Calculations on AlBaGe [I4_1md] with PBEsol (remark: without LO-TO splitting) yield an ω_max(Γ) of 295 cm⁻¹.

With optB88-vdW, we obtain for MoWC [I4_1md] a density of electronic states g(E) within roughly 0.2 eV on either side of the Fermi level of 0.407 states/eV per atom.